Pb₂HfTiO₆ (Pmm2, no. 25) was studied in GGA-PBE, where its enthalpy of formation equals -2.46 eV atom⁻¹.